Calculated properties

Compound	Symmetry	System	Theory	Remark	Result
adsorbate-free β-Ga₂O₃(010)	-	ligand transfer O* + NbF5 → O-NbF4* + F*, which hands F to a top Ga atom (originally bonded to 3 O), 1.37 nm² cell	RPBE//r²SCAN+rVV10	not checked against measurements; a ligand has nearly transferred in the adsorbed state; the surface is metastable, as it has a lower form	adsorption energy before reaction (negative if bound) -1.50 eV
Li₃Zn₂Sn₄	P6₃/mmc	r2SCAN structure	LAK + Boltzmann transport with a constant mean free path	the same calculation in r2SCAN missed its lab check	apparent carrier density from the size of the mean Hall coefficient at 295 K 0.511 ×10²² cm⁻³; Hall mobility at 295 K per nm of mean free path 3.83 cm²/(V s)
m-ZrO₂ (space group P21/c) with substitutional La at 12.5% and Ce at 6.25% of cation sites plus charge-compensating vacancies at 3.12% of O sites	-	stress-free, one quasi-random Zr26La4Ce2O62 cell	r²SCAN+rVV10	-	mean Born effective charge of La 4.31 e; mean Born effective charge of Zr 5.26 e; mean Born effective charge of Ce 5.39 e; mean Born effective charge of O -2.66 e
C_Si in ScSi(010) (Sc-terminated, site depth 5.4 Å)	-	axes c < a < b	rev-vdW-DF2	run without spin, though it may be magnetic	height of C above the clean surface's top atoms -5.69 Å; displacement of C from the lattice site 0.30 Å; distance from C to the nearest Si 2.10 Å; Bader charge of C -2.04 e; largest displacement of a host atom 0.18 Å
gaseous Ni(SiH3)Cl	-	-	ωB97M-V//ωB97X-D3(BJ)	the singlet is spin-contaminated, so the true gap may be twice this	energy of the singlet relative to the triplet 23.3 kJ/mol
CNH₂* → NH₂* + C* step on the tetragonal WSi₂(112) surface with Si termination	-	-	RPBE//rev-vdW-DF2	not checked against measurements; the surface itself rearranges	reaction energy (each species adsorbed separately) -0.53 eV
amorphous Al₂O₃ bearing 7.2 fluorine atoms per square nanometer	-	Al atom (bonded to 3 Cl, and to F of the surface) of intact adsorbed AlCl3, coverage 0.90 per nm²	r²SCAN ΔSCF on r²SCAN+rVV10 geometries	not checked against measurements; one small patch, and a learned potential made the glass; the surface is metastable, as it has a lower form; a bond of the surface opens	core-level Al 2p3/2 binding-energy shift (relative to Al bonded to 3 Cl in gaseous AlCl3) -0.91 eV; initial-state part of the Al 2p3/2 shift (relative to Al bonded to 3 Cl in gaseous AlCl3) -0.17 eV; final-state (screening) part of the Al 2p3/2 shift (relative to Al bonded to 3 Cl in gaseous AlCl3) -0.74 eV
gas-phase reaction PH2(vinyl) → PH3 + C2H2	-	-	r²SCAN-D4//PBE0-D3(BJ)	not checked against measurements	activation enthalpy at 298 K (one step) 305.8 kJ/mol
Ru(0001) (clean surface)	-	reaction Ru(EtCp)2 → C14H17Ru* + H* (by C-H scission; Ru(EtCp)2 = bis(ethylcyclopentadienyl)ruthenium) at a full inhibitor layer of iodoethane (bound by EtI → C2H4* + I* + ½ H2; 2.5 per nm²), 1.57 nm² cell, gas at 10 Pa	transition-state theory on optB88-vdW//r²SCAN+rVV10	not checked against measurements; assumes that the H is carried off; the inhibitors move aside, over an unknown barrier; with estimated vibrations	log10 of the net rate per site in s⁻¹, ignoring competing reactions (150 °C) -4.0; log10 of the net rate per site in s⁻¹, ignoring competing reactions (250 °C) -3.6; log10 of the net rate per site in s⁻¹, ignoring competing reactions (350 °C) -3.2
diffusion of the Al self-interstitial in bulk CsCl-type NiAl	-	-	r2SCAN	not checked against measurements; the defect's lowest form includes an antisite, and might come apart	migration barrier 0.37 eV
amorphous In-Ga-Zn oxide (In:Ga:Zn = 4:1:1)	-	O atom (bonded to 3 In and 1 Ga; 2.25 Å from the defect) at interstitial H (charge -1; as H on metal; nearest metals In at 1.7 Å, In at 2.1 Å, In at 3.1 Å, Ga at 3.2 Å and Ga at 3.4 Å)	r2SCAN	such values missed their lab check; a learned potential made the glass; usually not the lowest form at this charge	quadrupole coupling C_Q of ¹⁷O 1.91 MHz; field-gradient asymmetry η 0.79
O vacancy in amorphous Ga–Zn–O with a cation ratio Ga:Zn of 1:1	-	162-atom sample no. 1	DD-PBE0 + transition-state theory with r²SCAN prefactors	a learned potential made the glass; not checked against measurements	activation energy of the defect's diffusivity (charge +2, 100 to 400 °C) 1.90 eV; log10 of the diffusivity's Arrhenius prefactor in cm²/s (charge +2, 100 to 400 °C) -1.6
β-Si3N4(0001) with 6.0 NH2 and 6.0 NH per nm²	-	band of the N-H stretch of weakly hydrogen-bonded NH bonded to two Si (one mode per cell) at the reacting site before the step N-H* + SiMe3Cl → N-SiMe2Cl* + CH4, 1.5 nm² cell	r²SCAN+rVV10	such values missed their lab check in r2SCAN+rVV10	harmonic wavenumber 3395 cm-1; harmonic wavenumber with D in place of H 2480 cm-1
IrO₂	P4₂/mnm	rutile-type structure, in tension along [100], other stresses relaxed	r2SCAN	run without spin, though a magnetic state lies lower at the highest stress	transverse strain (perpendicular to the load and to [010], at 1% tensile strain) -0.1 %; transverse strain (perpendicular to the load and to [010], at 2.5% tensile strain) -0.2 %; transverse strain (perpendicular to the load and to [010], at 5% tensile strain) -0.3 %; transverse strain (perpendicular to the load and to [010], at 7.5% tensile strain) -0.5 %; transverse strain (perpendicular to the load and to [010], at 10% tensile strain) -0.7 %; transverse strain (perpendicular to the load and to [010], at 12.5% tensile strain) -0.9 %
dissociative electron ionisation of an isolated AsO₂H molecule giving neutral AsO₂, H⁺ and 2 outgoing electrons	-	-	PBE0-D3(BJ)//ωB97X-D3(BJ)	not checked against measurements	thermochemical threshold energy at 0 K 15.98 eV
Ta(CH₃)₂/TaSi₂(10-12) (Si-terminated)	-	-	RPBE//rev-vdW-DF2	the same calculation in rev-vdW-DF2 missed its lab check	formation energy (against Ta(s), CH4(g) and H2(g)) 1.54 eV
H⁺ release from aqueous [Ru(C₃H₂O₄)(H₂O)₄]⁺ to form dissolved [Ru(C₃H₂O₄)(OH)(H₂O)₃]	-	ligand, in any protonation state: malonate	PBE0-D3(BJ)/SMD//B3LYP-D4 with no outer waters and a literature proton hydration energy	the same calculation in ωB97M-V/SMD missed its lab check; the method's mean absolute error on like measurements is 4.1 log units	pKa at 25 °C 0.7
a-InGaZnO₄	-	O atom (neighbours Zn at 1.94 Å (which has 4 O), In at 2.07 Å (6 O), In at 2.18 Å (6 O), In at 2.34 Å (6 O); 3.59 Å from the defect) at an O vacancy (charge +2; the missing O was bonded to 2 Ga and 1 Zn; nearest metals Zn at 1.9 Å, Ga at 2.1 Å, Ga at 2.7 Å, In at 3.6 Å and Ga at 3.8 Å), 1 eV broadening, energy scale calibrated to ZnO's measured peak	r²SCAN with a full core hole	not checked against measurements; a learned potential made the glass; includes a lasting rearrangement of the glass	peak cross-section of the O K-edge absorption (1st of 4 peaks) 0.99 Mb; peak cross-section of the O K-edge absorption (2nd of 4 peaks) 1.00 Mb; peak cross-section of the O K-edge absorption (3rd of 4 peaks) 0.69 Mb; peak cross-section of the O K-edge absorption (4th of 4 peaks) 0.37 Mb
Ge	-	Si substitutional complexed with interstitial O (Si_Ge–Oᵢ), at the measured lattice, charge 0, atom: Si with 1 O at 1.61 Å and 3 Ge at 2.37 to 2.39 Å, part of the defect	r2SCAN	-	Bader charge of Si (ground state) 1.26 e
regular Ga-O bond near the interface of Al2O3 on GaN(0001)	-	0.1 Å into the amorphous Al2O3 from interface 1, the Ga face, (0001), of GaN against Al2O3, total charge 0, reaction: Ga-O + H2 → Ga-H + H-O	r²SCAN+rVV10	one path at one site in one model; not checked against measurements	energy of the initial state relative to the neutral site alone and H2 in the gas 0.74 eV; energy of the transition state relative to the neutral site alone and H2 in the gas 1.63 eV; energy of the final state relative to the neutral site alone and H2 in the gas 1.40 eV
unsupported (110) nanosheet of 9 cation layers taken from cubic rock-salt MgO (Fm-3m)	-	bare	one-shot HSE06 on r²SCAN+rVV10 orbitals and geometries	not checked against measurements	surface energy (mean of both faces) 2.4 J/m²; energy relative to the bulk rock salt (Fm-3m) phase 414.6 meV per cation
Si	-	Bi substitutional complexed with a Si interstitial (Bi_Si–Siᵢ), charge +1, Cs symmetry	RPBE at r²SCAN's lattice	-	mean distance from Si to 3 Si neighbours (for the defect's Si, 64-site cell, one k-point) 2.484 Å
Pt(111) slab with a single Ga-for-Pt substitution at 2.3 Å depth	-	-	rev-vdW-DF2	this method missed its lab check on pure metals	substitution energy (Ga taken from gaseous GaH3 minus 3/2 H2, Pt returned to solid Pt) -3.29 eV; segregation energy (from the like site 4.6 Å deep, negative if this site is favored) -0.13 eV
Nd-doped m-ZrO₂ (P21/c), 18.8 cat% Nd, with 4.69% compensating O vacancies	-	stress-free, one quasi-random Zr26Nd6O61 cell	r²SCAN+rVV10	-	mean Bader charge of Nd 2.20 e; mean Bader charge of Zr 2.67 e; mean Bader charge of O -1.35 e
Ruddlesden-Popper Ba3Zr2O7	-	(001) film at -2% biaxial strain, space group Ccce	r²SCAN+rVV10	not checked against measurements	strain energy relative to the stress-free cell 142.4 meV per formula unit; mean in-plane stress (positive if tensile) -5.5 GPa
an adlayer of atomic Mo on Si-terminated hexagonal MoSi2(10-11)	-	1.07 nm² cell	rev-vdW-DF2	not checked against measurements; the surface itself rearranges; lies above a mixture of thinner and denser layers in rev-vdW-DF2	mean formation energy per adsorbate (3.7 per nm², against Mo(s)) 0.86 eV; mean formation energy per adsorbate (5.6 per nm², against Mo(s)) 0.78 eV
gas-phase reaction MoCl(NH2)4 → Mo(NH2)4 + Cl	-	-	a collision-limit estimate on ωB97M-V//PBE0-D3(BJ)	not checked against measurements	log10 of an upper bound on the high-pressure rate constant in s⁻¹ (200 °C) -19.5; log10 of an upper bound on the high-pressure rate constant in s⁻¹ (300 °C) -13.4; log10 of an upper bound on the high-pressure rate constant in s⁻¹ (400 °C) -9.1
elementary step NH* + O* → OH* + N* on CoAl(110) with mixed Al/Co termination	-	-	harmonic transition-state theory on RPBE//rev-vdW-DF2	-	log10 of the forward rate constant in s⁻¹ (200 °C, per site at unit coverages) -0.7; log10 of the forward rate constant in s⁻¹ (300 °C, per site at unit coverages) 1.7; log10 of the forward rate constant in s⁻¹ (400 °C, per site at unit coverages) 3.4; log10 of the backward rate constant in s⁻¹ (300 °C, per site at unit coverages) 6.6
free pair of neutral chlorine and silver atoms	-	lowest electronic state found, relative to the separate atoms	scalar-relativistic Hartree-Fock	not checked against measurements	interaction energy (1.2 Å apart) 47.68 eV; interaction energy (1.3 Å apart) 31.27 eV; interaction energy (1.4 Å apart) 20.22 eV; interaction energy (1.5 Å apart) 12.66 eV; interaction energy (1.6 Å apart) 7.472 eV; interaction energy (1.8 Å apart) 1.541 eV
amorphous SiO₂ with a surface OH density of 4.1 nm⁻²	-	N atom (in a molecule with no bond to the surface; bonded to 2 C and Ta; one of 4 alike) of intact adsorbed Ta(NMe2)5, coverage 0.69 per nm²	r²SCAN ΔSCF on r²SCAN+rVV10 geometries	not checked against measurements; one small patch, and a learned potential made the glass; the surface is metastable, as it has a lower form; at best metastable, as a reacted form is lower	core-level N 1s binding-energy shift (relative to N bonded to 2 C and Ta in gaseous Ta(NMe2)5, 1.45, 1.45 and 2.04 Å from its heavy neighbours) -0.06 eV; initial-state part of the N 1s shift (relative to N bonded to 2 C and Ta in gaseous Ta(NMe2)5, 1.45, 1.45 and 2.04 Å from its heavy neighbours) 0.62 eV; final-state (screening) part of the N 1s shift (relative to N bonded to 2 C and Ta in gaseous Ta(NMe2)5, 1.45, 1.45 and 2.04 Å from its heavy neighbours) -0.68 eV
gas-phase dissociative ionization e⁻ + AlMe2(OH2) → AlMe2 + H2O⁺ + 2 e⁻	-	-	CCSD(T)//ωB97X-D3(BJ)	not checked against measurements	thermochemical threshold energy at 0 K 13.07 eV
HF-induced splitting of GeF₃-SnH₃ (GeSn model cluster) at its Ge–Sn bond under aqueous conditions	-	3 further explicit waters, etchant at 1 mol/L, associative path	PBE0-D3(BJ)/SMD//B3LYP-D4	this method missed its lab check	Gibbs energy of the fourth intermediate relative to the separated reactants (with the bond broken and a new group on the center, 25 °C) 166.1 kJ/mol; Gibbs energy of the product complex relative to the separated reactants (25 °C) 38.6 kJ/mol